First-principles data

triclinic C₅H₅N₃O in P1̄, No. 2 was studied in DD-r2SCANH, where its calculated energy gap equals 5.76 eV. Within AM05, monoclinic Co₂Pt₃ in C2/m, No. 12 is found to have a density of states within about 0.2 eV of the Fermi energy of 1.114 states/eV per atom, a spin polarisation near the Fermi level of -49.39 % and a largest single-site spin moment (m_max) of 1.860 Bohr magnetons. Within PBEsol, orthorhombic O₄PtSn in Cmmm, No. 65 (+0.75% (100) biaxial strain) is found to have an E_strained − E_unstrained of 2.178 meV/atom and an average in-plane stress (σxx + σyy)/2 (tensile > 0) of 3.966 GPa. trigonal Cd₂MgS₆Zn₃ in P3m1, No. 156 (+2% (112̄0) biaxial strain) was studied in PET-OMAD-S+D3(BJ) (machine-learned potential), where its E_strained − E_unstrained equals 5.968 meV/atom and its average in-plane stress (σxx + σyy)/2 (tensile > 0) equals 2.297 GPa. Within MACE-MPA-0 (machine-learned potential), CoPt6In in P4/mmm (-0.5% biaxial strain in the (001) plane) (remark: not the ground state) is found to have a volume per atom of 15.6 A^3/atom. Within PBEsol+DMFT, hexagonal CFe₂Ga in P6̄m2, No. 187 (-2% (101̄0) biaxial strain) is found to have a largest paramagnetic-state d-shell local moment at long times of 0.677 Bohr magnetons, a largest equal-time local magnetic moment of any d shell of 1.815 Bohr magnetons and a quasiparticle mass enhancement of 1.955. Sr3MgO4 in Pm-3m was studied in PBEsol, where its volume per atom equals 15.4 A^3/atom. orthorhombic AlFe₁₄Mn in Cmmm, No. 65 (+1.5% strain along [001], no Poisson relaxation) was studied in PBEsol, where its density of states within about 0.4 eV of the Fermi energy equals 1.036 states/eV per atom, its spin polarisation near the Fermi level equals 23.93 %, its largest single-site spin moment (m_max) equals 2.214 Bohr magnetons and its uniaxial tensile stress (negative in compression) equals 5.038 GPa. tetragonal GaNaTe₂ in P4̄m2, No. 115 (+1% (001) biaxial strain) was studied in PBE0, where its calculated energy gap equals 1.77 eV. Within PBEsol+DMFT, cubic AsMgNi in F4̄3m, No. 216 (at the lattice parameters of NiZnAs) is found to have a largest paramagnetic-state d-shell local moment at long times of 0.059 Bohr magnetons, a largest equal-time local magnetic moment of any d shell of 0.900 Bohr magnetons and a quasiparticle mass enhancement of 1.188. Within r2SCAN, hexagonal InPd₃Sn₂ in P6̄m2, No. 187 is found to have a density of states within about 0.4 eV of the Fermi energy of 0.485 states/eV per atom. Bi2WO6 in C2/m (-1.5% uniaxial strain along [010]) was studied in PBEsol, where its harmonic average of the effective mass of holes over crystal directions equals 2.003 m0, its E_strained − E_unstrained equals 3.079 meV/atom and its uniaxial tensile stress (negative in compression) equals -4.654 GPa. rhombohedral O₂PbV in R3̄m, No. 166 was studied in PBEsol (remark: without LO-TO splitting), where its highest optical phonon frequency at Γ equals 477 cm⁻¹. ScNiO3 in Pnma (spins ferromagnetic) was studied in r2SCAN0, where its largest single-site spin moment (m_max) equals 1.190 Bohr magnetons. Within TASK, monoclinic Cl₄MoOTl in C2, No. 5 (+2% uniaxial deformation along [001]) is found to have a magnetization M of 0.14 μB/atom. Within PBEsol, rhombohedral BiCrTe₂ in R3̄m, No. 166 (at 1.5 GPa) (remark: doubtful: a reported test of magnetic order or of stability may not show what is said of it) is found to have a magnetization M of 0.00 μB/atom. tetragonal AlIr₂Zn in P4₂/mmc, No. 131 was studied in HSE06, where its calculated energy gap equals 0.00 eV. Within PBEsol, C14 Co₃Nb₂Si is found to have a volume per atom of 12.4 A^3/atom. Within PBEsol, orthorhombic AlSr₆Zn in Fmmm, No. 69 is found to have a density of states within about 0.4 eV of the Fermi energy of 0.989 states/eV per atom. orthorhombic AlAsBi₃Ga₃ in Pmm2, No. 25 was studied in r2SCAN, where its ΘD (elastic) equals 221.9 K. cubic GaPdTa₆ in Pm3̄, No. 200 was studied in LAK (remark: doubtful: it includes the strain energy of another functional's geometry), where its ΔEf equals -0.09 eV/atom. YSc2InN in P4/mmm was studied in r2SCAN, where its lattice parameter a equals 4.511 Å, its lattice parameter c equals 4.748 Å, its density ρ equals 5.286 g/cm3, its mean distance to the closest neighbouring atom equals 2.466 Å, its distance from indium to the closest atom in its first coordination shell equals 3.190 Å and its longest center-to-vertex distance in the In coordination polyhedron equals 3.275 Å. Within HSE12s, orthorhombic SSb₃Y₄ in Pmm2, No. 25 is found to have a calculated energy gap of 0.00 eV. Within HISS, InGa2BSb4 in R3m (at 1 GPa) is found to have a density of states within about 0.2 eV of the Fermi energy of 0.028 states/eV per atom.